Relaxed structures from a DFT study of Cd on Al's site at the Al core of the 30° Shockley partial in AlSb (F-43m)

They can include metastable forms and reference structures, such as a clean host or a free molecule. Learned potentials proposed many of the starting structures, and made any amorphous part.

The defect in the dipole's cell (Al287CdSb288, charge -1), relaxed in r2SCAN:
576
Lattice="23.3494 -21.4254 1.0394 22.1577 21.4254 -0.9375 0 0 17.4789" pbc="T T T"
Sb 13.614 10.252 -0.4
Al 16.154 11.134 -0.262
Al 31.291 11.138 -0.331
Sb 18.73 6.687 -0.211
Sb 26.308 6.67 -0.179
Al 21.26 7.566 -0.176
Al 28.824 7.553 -0.238
Sb 21.23 10.24 -0.191
Sb 28.788 10.226 -0.242
Al 23.755 11.124 -0.185
Sb 16.183 13.815 -0.234
Al 18.722 14.701 -0.156
Al 26.274 14.689 -0.18
Al 18.8 4.015 -0.139
Al 26.384 3.997 -0.119
Sb 23.755 13.799 -0.146
Sb 18.791 17.377 -0.063
Sb 26.299 17.364 -0.096
Al 24 0.435 0.04
Al 16.575 0.457 0.047
Al 21.329 18.286 -0.037
Sb 14.12 -0.489 0.136
Al 14.146 -3.172 0.299
Al 29.278 -3.1 0.254
Sb 31.906 -7.562 0.422
Sb 34.462 -3.91 0.416
Al 11.687 -6.87 0.499
Al 34.436 -6.615 0.524
Sb 11.714 -4.239 0.507
Sb 9.136 -7.633 0.641
Al 6.645 -3.151 0.772
Al 37.022 -3.067 0.911
Sb 6.699 -0.459 0.931
Al 4.25 0.488 1.044
Sb 44.901 -0.461 1.165
Al 42.401 0.451 1.233
Sb 4.609 3.141 1.32
Sb 37.192 -0.409 1.37
Al 7.175 4.015 1.395
Sb 7.236 6.694 1.495
Al 37.575 4.078 1.616
Sb 37.615 6.739 1.657
Al 9.786 7.551 1.702
Sb 12.441 3.074 1.826
Sb 35.069 3.257 1.81
Al 32.585 7.618 1.804
Sb 32.564 10.279 1.83
Al 12.342 11.173 1.76
Sb 14.912 6.684 1.868
Sb 30.092 6.679 1.938
Sb 17.431 10.249 1.935
Sb 10.439 -0.671 1.996
Al 14.969 4.006 1.953
Al 30.158 4.003 2.004
Sb 22.525 6.673 2.017
Al 17.447 7.572 1.96
Al 25.047 7.557 2.007
Sb 25.012 10.23 1.995
Al 19.964 11.132 1.992
Al 27.53 11.113 1.951
Sb 19.978 13.809 2.031
Sb 27.521 13.785 1.986
Al 22.506 14.7 2.049
Sb 32.74 -0.453 2.119
Sb 20.075 3.119 2.069
Sb 27.652 3.11 2.07
Al 22.598 4 2.081
Sb 22.56 17.375 2.142
Al 25.084 18.283 2.116
Sb 25.302 -0.454 2.22
Al 27.812 0.437 2.18
Al 20.238 0.451 2.245
Sb 17.732 -0.451 2.292
Al 12.823 0.447 2.253
Sb 20.403 -18.296 2.395
Al 22.922 -17.375 2.358
Sb 22.997 -14.704 2.434
Al 22.998 -6.661 2.436
Sb 22.918 -3.989 2.391
Al 17.883 -3.125 2.403
Al 25.448 -3.127 2.378
Al 17.968 -13.805 2.504
Al 25.537 -13.818 2.48
Sb 17.948 -11.134 2.548
Al 20.468 -10.266 2.472
Sb 20.481 -7.583 2.463
Sb 28.065 -7.59 2.493
Al 15.425 -6.711 2.549
Sb 15.38 -4.034 2.499
Sb 30.564 -4.013 2.48
Al 33.088 -3.078 2.533
Sb 25.6 -11.179 2.56
Al 28.084 -10.277 2.558
Al 30.591 -6.694 2.581
Al 10.402 -3.285 2.619
Al 35.053 0.718 2.619
Sb 33.167 -11.178 2.689
Al 12.932 -10.291 2.674
Sb 12.923 -7.627 2.71
Sb 35.715 -7.555 2.74
Al 7.875 -6.759 2.84
Sb 7.888 -4.095 2.904
Al 38.263 -6.7 2.98
Al 8.165 0.457 3
Sb 38.325 -4.021 3.071
Al 40.886 -3.141 3.17
Sb 3.082 -0.461 3.237
Al 0.588 0.461 3.301
Sb 41.152 -0.472 3.398
Al 38.654 0.402 3.503
Sb 8.503 3.082 3.562
Sb 38.803 3.103 3.75
Al 11.079 3.912 3.943
Sb 11.076 6.616 3.916
Al 36.363 7.608 3.861
Al 33.865 4.177 4.005
Sb 33.824 6.816 3.996
Al 13.609 7.555 4.029
Sb 13.614 10.25 3.97
Al 31.307 11.137 4.036
Al 28.832 7.567 4.128
Sb 28.795 10.239 4.126
Al 16.152 11.139 4.109
Sb 16.173 13.822 4.14
Sb 16.256 3.113 4.178
Sb 31.423 3.105 4.176
Al 18.791 4.004 4.235
Al 26.386 3.999 4.248
Sb 18.723 6.679 4.16
Sb 26.317 6.673 4.189
Al 21.254 7.562 4.195
Sb 21.231 10.238 4.178
Al 23.756 11.127 4.184
Sb 23.766 13.804 4.221
Al 18.713 14.702 4.219
Al 26.288 14.696 4.188
Al 31.517 0.408 4.329
Sb 23.874 3.112 4.276
Sb 18.772 17.378 4.319
Sb 26.342 17.375 4.269
Al 21.308 18.283 4.339
Sb 29.017 -0.463 4.411
Sb 21.531 -0.438 4.423
Al 16.41 0.449 4.445
Al 24.04 0.441 4.396
Sb 24.166 -18.289 4.536
Al 19.147 -17.394 4.595
Al 26.71 -17.401 4.565
Al 21.737 -13.815 4.626
Sb 24.254 -7.589 4.632
Al 19.218 -6.698 4.643
Sb 19.151 -4.02 4.586
Sb 26.727 -4.028 4.586
Al 21.656 -3.107 4.56
Al 29.25 -3.128 4.629
Sb 13.88 -0.471 4.562
Sb 19.216 -14.716 4.671
Sb 26.792 -14.737 4.656
Al 29.322 -13.825 4.715
Sb 21.755 -11.14 4.655
Sb 29.389 -11.143 4.744
Al 16.702 -10.257 4.738
Al 24.298 -10.273 4.67
Sb 16.7 -7.585 4.72
Al 26.782 -6.707 4.664
Al 14.102 -3.142 4.672
Sb 14.198 -11.161 4.833
Sb 31.917 -7.558 4.79
Sb 34.484 -3.906 4.781
Al 31.916 -10.254 4.861
Al 11.628 -6.698 4.877
Al 34.448 -6.612 4.89
Sb 11.592 -4 4.891
Sb 9.13 -7.62 5.01
Al 6.712 -3.16 5.136
Sb 6.981 -0.479 5.241
Al 35.114 0.718 5.234
Al 37.065 -3.097 5.259
Al 4.451 0.445 5.379
Sb 44.821 -0.461 5.561
Al 42.323 0.454 5.639
Sb 37.43 -0.471 5.715
Sb 4.648 3.111 5.689
Al 7.2 4 5.747
Sb 7.255 6.681 5.855
Al 37.606 4.083 5.954
Sb 37.629 6.744 6.024
Sb 35.115 3.235 6.133
Al 9.799 7.547 6.067
Al 12.353 11.176 6.134
Sb 12.402 3.047 6.218
Sb 14.9 6.665 6.242
Al 32.577 7.627 6.208
Sb 32.557 10.285 6.217
Al 14.947 3.981 6.331
Al 30.145 4.005 6.341
Sb 30.085 6.682 6.308
Al 17.438 7.562 6.329
Sb 17.429 10.241 6.301
Al 27.527 11.109 6.321
Sb 20.079 3.122 6.438
Sb 27.642 3.106 6.439
Sb 22.527 6.674 6.385
Al 25.048 7.556 6.373
Sb 25.009 10.228 6.364
Al 19.963 11.126 6.36
Sb 19.981 13.802 6.396
Sb 27.515 13.779 6.362
Al 22.509 14.697 6.414
Sb 32.959 -0.393 6.471
Al 22.602 4.001 6.45
Sb 22.567 17.373 6.5
Al 25.091 18.282 6.471
Sb 17.761 -0.456 6.594
Sb 25.268 -0.465 6.611
Al 27.768 0.432 6.582
Al 20.257 0.455 6.582
Al 22.911 -17.384 6.731
Sb 20.386 -18.293 6.769
Sb 22.988 -14.709 6.81
Al 25.52 -13.816 6.824
Al 20.502 -10.253 6.847
Sb 20.47 -7.577 6.84
Al 22.995 -6.697 6.813
Sb 15.38 -4.038 6.841
Sb 22.922 -4.019 6.752
Sb 30.587 -3.991 6.844
Al 17.882 -3.13 6.758
Al 25.443 -3.137 6.753
Al 12.668 0.428 6.805
Al 17.981 -13.801 6.87
Sb 17.979 -11.13 6.906
Sb 25.55 -11.14 6.869
Al 28.085 -10.258 6.903
Sb 28.079 -7.575 6.868
Al 15.429 -6.713 6.904
Al 30.613 -6.677 6.948
Al 33.118 -3.044 6.888
Al 12.927 -10.293 7.015
Sb 12.925 -7.631 7.005
Sb 33.184 -11.182 7.065
Sb 35.713 -7.552 7.114
Al 7.869 -6.77 7.22
Al 10.375 -3.282 7.193
Sb 7.865 -4.11 7.311
Al 38.258 -6.693 7.362
Sb 38.306 -4.013 7.468
Sb 3.124 -0.461 7.529
Al 40.866 -3.13 7.553
Al 0.627 0.461 7.616
Al 8.005 0.483 7.557
Sb 10.373 -0.665 7.809
Sb 41.058 -0.454 7.821
Al 38.552 0.477 7.963
Sb 8.469 3.109 7.955
Sb 38.787 3.151 8.135
Al 36.363 7.616 8.227
Al 11.06 3.925 8.326
Al 33.866 4.056 8.347
Sb 11.072 6.624 8.291
Sb 13.624 10.251 8.34
Sb 33.852 6.728 8.353
Al 13.609 7.557 8.4
Al 31.285 11.138 8.409
Sb 16.276 3.115 8.545
Sb 31.389 3.133 8.533
Sb 18.729 6.69 8.529
Al 28.822 7.552 8.501
Sb 21.229 10.24 8.549
Sb 28.783 10.225 8.497
Al 16.162 11.134 8.477
Sb 16.185 13.816 8.505
Al 31.604 0.469 8.615
Sb 23.868 3.105 8.648
Al 18.798 4.019 8.601
Al 26.382 3.994 8.621
Sb 26.307 6.668 8.56
Al 21.259 7.566 8.564
Al 23.754 11.125 8.554
Sb 23.755 13.799 8.593
Al 18.723 14.701 8.583
Al 26.273 14.688 8.56
Sb 26.3 17.363 8.644
Sb 29.096 -0.454 8.745
Sb 18.792 17.377 8.676
Al 21.33 18.285 8.703
Sb 21.487 -0.453 8.799
Al 23.999 0.431 8.779
Al 16.574 0.457 8.787
Sb 24.177 -18.289 8.897
Al 26.716 -17.391 8.909
Al 21.648 -3.128 8.924
Sb 14.119 -0.488 8.876
Al 19.148 -17.389 8.976
Sb 19.215 -14.712 9.046
Sb 26.788 -14.717 9.002
Al 21.737 -13.818 9.007
Sb 21.753 -11.141 9.037
Al 24.283 -10.258 9.036
Sb 24.262 -7.579 9.012
Al 19.202 -6.694 9.025
Al 26.792 -6.698 9.04
Sb 19.133 -4.017 8.957
Sb 26.738 -4.019 8.956
Al 14.143 -3.17 9.039
Al 29.266 -3.122 8.993
Al 29.329 -13.836 9.073
Sb 29.367 -11.151 9.097
Al 16.711 -10.257 9.1
Sb 16.683 -7.582 9.092
Sb 14.19 -11.138 9.196
Al 31.903 -10.258 9.218
Sb 31.911 -7.561 9.162
Al 11.685 -6.869 9.239
Sb 11.712 -4.239 9.247
Sb 34.463 -3.909 9.155
Al 34.442 -6.614 9.263
Sb 9.135 -7.633 9.381
Al 6.646 -3.154 9.511
Al 37.024 -3.064 9.65
Sb 6.701 -0.464 9.671
Al 4.252 0.477 9.781
Sb 44.901 -0.461 9.905
Al 42.401 0.452 9.972
Sb 37.195 -0.404 10.106
Sb 4.616 3.128 10.054
Al 7.181 4.01 10.133
Sb 7.244 6.688 10.234
Al 37.579 4.081 10.355
Sb 37.62 6.742 10.394
Al 9.793 7.548 10.44
Sb 35.071 3.258 10.548
Al 32.583 7.617 10.542
Al 12.354 11.174 10.497
Sb 12.443 3.073 10.567
Sb 14.913 6.684 10.609
Sb 32.559 10.278 10.567
Sb 10.439 -0.67 10.736
Al 14.97 4.006 10.693
Al 30.156 4 10.742
Sb 30.091 6.677 10.677
Al 17.448 7.573 10.701
Al 25.046 7.557 10.746
Sb 17.432 10.25 10.677
Sb 25.01 10.23 10.735
Al 19.965 11.133 10.733
Al 27.528 11.113 10.691
Sb 27.521 13.785 10.727
Sb 20.073 3.121 10.806
Sb 27.65 3.105 10.808
Al 22.598 4 10.82
Sb 22.525 6.673 10.756
Sb 19.978 13.809 10.771
Al 22.506 14.7 10.789
Sb 32.74 -0.453 10.859
Al 27.81 0.432 10.92
Sb 22.56 17.376 10.882
Al 25.084 18.283 10.857
Sb 17.731 -0.451 11.031
Sb 25.3 -0.461 10.959
Al 12.823 0.447 10.993
Al 20.236 0.453 10.98
Sb 20.403 -18.294 11.135
Al 22.924 -17.385 11.099
Sb 22.926 -4.017 11.116
Al 17.88 -3.126 11.144
Al 25.449 -3.134 11.123
Sb 22.994 -14.711 11.183
Al 17.975 -13.803 11.247
Al 25.526 -13.824 11.193
Sb 25.549 -11.148 11.208
Al 20.501 -10.254 11.233
Sb 20.473 -7.578 11.208
Sb 28.07 -7.586 11.243
Al 22.997 -6.695 11.198
Sb 15.377 -4.032 11.238
Sb 30.562 -4.013 11.221
Sb 17.977 -11.133 11.273
Al 28.082 -10.266 11.271
Al 15.423 -6.708 11.289
Al 30.601 -6.693 11.322
Al 33.087 -3.078 11.271
Sb 33.183 -11.18 11.423
Al 12.926 -10.291 11.408
Sb 12.921 -7.627 11.448
Al 10.401 -3.285 11.359
Al 35.055 0.719 11.357
Sb 35.717 -7.554 11.481
Al 7.874 -6.758 11.581
Sb 7.887 -4.094 11.645
Al 38.265 -6.698 11.719
Al 8.164 0.457 11.741
Sb 38.325 -4.02 11.809
Al 40.887 -3.14 11.909
Sb 3.082 -0.461 11.978
Al 0.588 0.462 12.041
Sb 41.152 -0.472 12.137
Al 38.655 0.402 12.242
Sb 8.502 3.082 12.304
Sb 38.803 3.103 12.489
Al 36.363 7.608 12.599
Al 11.078 3.912 12.684
Al 33.865 4.177 12.743
Sb 11.076 6.616 12.658
Sb 33.824 6.816 12.733
Sb 13.615 10.251 12.712
Al 13.609 7.555 12.769
Al 16.152 11.14 12.85
Al 31.306 11.137 12.775
Sb 16.256 3.113 12.919
Sb 31.423 3.105 12.914
Sb 18.724 6.679 12.9
Sb 26.317 6.673 12.927
Al 21.254 7.562 12.935
Al 28.832 7.567 12.866
Sb 21.231 10.238 12.919
Sb 28.794 10.239 12.865
Al 23.756 11.127 12.924
Sb 16.173 13.823 12.88
Al 26.288 14.697 12.929
Sb 23.874 3.111 13.013
Al 18.791 4.004 12.975
Al 26.386 3.998 12.987
Sb 23.766 13.804 12.961
Al 18.713 14.702 12.959
Sb 26.342 17.376 13.01
Al 24.04 0.44 13.135
Al 31.517 0.408 13.068
Sb 18.772 17.378 13.059
Al 21.308 18.284 13.08
Sb 29.018 -0.463 13.151
Sb 21.532 -0.44 13.151
Al 16.41 0.449 13.185
Sb 24.166 -18.289 13.279
Al 19.147 -17.394 13.338
Al 26.71 -17.399 13.283
Sb 19.151 -4.021 13.323
Sb 26.727 -4.028 13.331
Al 21.656 -3.109 13.284
Sb 13.88 -0.471 13.303
Sb 19.216 -14.716 13.415
Sb 26.791 -14.736 13.368
Al 21.737 -13.815 13.382
Al 29.321 -13.824 13.445
Sb 21.756 -11.14 13.417
Al 24.298 -10.272 13.399
Sb 24.254 -7.587 13.393
Al 19.218 -6.698 13.401
Al 26.781 -6.706 13.419
Al 14.102 -3.142 13.414
Al 29.251 -3.127 13.372
Sb 29.389 -11.142 13.456
Al 16.701 -10.257 13.46
Sb 16.699 -7.586 13.457
Sb 31.916 -7.557 13.532
Sb 34.483 -3.907 13.519
Sb 14.197 -11.162 13.559
Al 31.916 -10.253 13.579
Al 11.628 -6.698 13.616
Al 34.447 -6.613 13.63
Sb 11.592 -4 13.631
Sb 9.13 -7.62 13.75
Al 6.71 -3.156 13.876
Al 37.064 -3.099 13.997
Sb 6.977 -0.475 13.981
Al 35.113 0.717 13.972
Al 4.448 0.456 14.117
Sb 44.821 -0.461 14.302
Al 42.323 0.454 14.378
Sb 4.639 3.126 14.422
Sb 37.429 -0.474 14.452
Al 7.194 4.006 14.484
Sb 7.247 6.687 14.593
Al 37.603 4.081 14.694
Sb 37.624 6.741 14.762
Al 9.792 7.551 14.804
Sb 35.113 3.234 14.871
Al 32.578 7.628 14.946
Al 12.343 11.175 14.871
Sb 12.4 3.048 14.959
Sb 14.899 6.665 14.983
Sb 30.086 6.684 15.046
Sb 17.428 10.24 15.042
Sb 32.561 10.286 14.953
Al 14.946 3.982 15.071
Al 30.147 4.009 15.08
Sb 22.528 6.673 15.124
Al 17.438 7.561 15.069
Al 25.049 7.556 15.112
Sb 25.011 10.228 15.104
Al 19.962 11.126 15.1
Al 27.529 11.109 15.062
Sb 19.981 13.803 15.136
Sb 27.516 13.779 15.102
Sb 32.96 -0.393 15.211
Sb 20.081 3.119 15.175
Sb 27.644 3.111 15.178
Al 22.603 4 15.189
Al 22.509 14.698 15.153
Sb 22.568 17.374 15.239
Al 25.091 18.288 15.211
Sb 17.762 -0.457 15.333
Sb 25.271 -0.458 15.35
Al 20.26 0.45 15.316
Al 27.77 0.438 15.321
Sb 20.386 -18.295 15.51
Al 22.909 -17.374 15.473
Al 25.53 -13.81 15.538
Sb 25.595 -11.172 15.518
Sb 22.915 -3.991 15.477
Al 17.885 -3.13 15.498
Al 25.444 -3.128 15.497
Al 12.668 0.429 15.545
Sb 22.991 -14.703 15.56
Al 17.975 -13.801 15.615
Sb 17.95 -11.131 15.631
Al 20.471 -10.264 15.61
Al 28.082 -10.269 15.616
Sb 20.479 -7.582 15.584
Sb 28.073 -7.58 15.617
Al 15.431 -6.715 15.645
Al 22.996 -6.66 15.574
Sb 15.382 -4.04 15.579
Sb 30.588 -3.991 15.585
Al 33.118 -3.044 15.627
Al 12.931 -10.294 15.749
Sb 12.926 -7.632 15.744
Al 30.603 -6.678 15.689
Sb 33.17 -11.178 15.798
Sb 35.71 -7.552 15.854
Al 10.375 -3.281 15.934
Al 7.869 -6.769 15.959
Al 38.256 -6.694 16.102
Sb 7.865 -4.108 16.051
Sb 38.305 -4.013 16.208
Al 40.865 -3.13 16.293
Sb 3.125 -0.454 16.269
Al 8.004 0.487 16.297
Al 0.627 0.466 16.356
Sb 10.371 -0.663 16.549
Sb 41.056 -0.454 16.561
Al 38.546 0.468 16.703
Sb 8.463 3.115 16.694
Sb 38.774 3.138 16.875
Sb 11.065 6.628 17.029
Al 36.362 7.617 16.966
Al 11.055 3.929 17.065
Al 33.869 4.059 17.087
Sb 33.852 6.73 17.093
Al 13.603 7.558 17.139
Sb 16.277 3.114 17.285
Sb 31.393 3.141 17.272
Al 31.612 0.479 17.354
Sb 23.87 3.108 17.387
Sb 21.486 -0.447 17.539
Sb 29.106 -0.436 17.484
Sb 24.176 -18.285 17.637
Al 26.711 -17.374 17.649
Al 19.132 -17.406 17.715
Sb 26.777 -14.703 17.741
Al 21.7 -13.816 17.747
Sb 24.262 -7.478 17.748
Sb 19.136 -4.017 17.697
Sb 26.759 -3.99 17.695
Al 21.649 -3.119 17.663
Sb 19.193 -14.74 17.786
Al 29.317 -13.828 17.812
Sb 21.66 -11.177 17.778
Sb 29.351 -11.145 17.835
Al 16.705 -10.258 17.839
Cd 24.278 -10.254 17.78
Sb 16.685 -7.583 17.832
Al 19.207 -6.696 17.764
Al 26.777 -6.664 17.778
Sb 14.185 -11.138 17.935
Al 31.886 -10.26 17.956
